formula & symmetry & case & theory & result \\
\hline
W₂MoGe₂Si₄(010) & C2/m & 6.9 Å thick film & DFT (PBEsol) & density of states within about 0.2 eV of the Fermi level 0.715 states/eV per atom \\
HfO2 & Pca21 & Cu substituting for Hf, 1 in 8 & DFT (r2SCAN) & lattice constant a 5.204 Å; lattice constant b 4.967 Å; lattice constant c 5.035 Å; mean distance from the doped site to its 7 nearest neighbours 2.145 Å; change in volume per atom -1.309 % \\
In₂PSb(112̄0) & R3m & 8.8 Å thick film & DFT (PBE) & electron affinity 3.89 eV \\
fluorite-type cobalt disilicide(111) & - & 15.5 Å thick film & PET-OMat-S (machine-learned potential) & surface energy 1.28 J/m2 \\